According to LAK on r2SCAN geometries, an O atom (bonded to 1 Ga and 2 Zn at 1.81 to 1.93 Å) in InGaZnO4 in the amorphous phase (melt-quench model no. 1, without defects) (remark: such values missed their lab check; a learned potential made the glass; the sign means little, as η is near 1) has a ¹⁷O quadrupole coupling C_Q (eQV_zz/h) of 3.48 MHz.